{"compound": "ZrNi5Al4", "space_group": "P4/mmm", "system": "(110) surface, 8.2 Å film", "method": "HISS", "D(E) averaged from about 0.2 eV below to about 0.2 eV above EF [states/eV per atom]": 0.417}
{"compound": "Ga6P2As3Sb", "space_group": "Pmm2", "method": "HSE12s", "calculated band gap [eV]": 1.12}
{"compound": "ScTi₂Ru₃", "space_group": "#123", "system": "platinum at the ruthenium position (next to 6 Ru and 8 Ti), 1 in 12", "method": "DFT-r2SCAN", "D(E) averaged from about 0.4 eV below to about 0.4 eV above EF [states/eV per atom]": 0.281}
{"compound": "In₃TiSn₂O₆", "space_group": "#12", "method": "DFT-HSE06", "remark": "doubtful", "spin polarization around the Fermi energy [%]": -14.96}
{"compound": "KYO2", "space_group": "P63/mmc", "method": "DFT-PBEsol", "volume [Å³/atom]": 15.7}
{"compound": "Ba₂NiN₂(001) surface", "space_group": "#139", "system": "18.9 Å film", "method": "DFT-r2SCAN", "specific surface energy [J m-2]": 0.56}
{"compound": "BaCaP2", "space_group": "P-6m2", "method": "DFT-PBEsol", "G_VRH [GPa]": 27.43, "Hill-averaged Young's modulus [GPa]": 69.07, "elastic constant C11 [GPa]": 84.92, "elastic constant C12 [GPa]": 38.79, "elastic constant C13 [GPa]": 24.85, "elastic constant C33 [GPa]": 84.16}
{"compound": "Cu2CdGeSe2Te2", "space_group": "C2", "system": "Ga substituting for Ge, 1 in 4", "method": "DFT-PBEsol", "calculated electronic gap between occupied and empty levels [eV]": 0.000}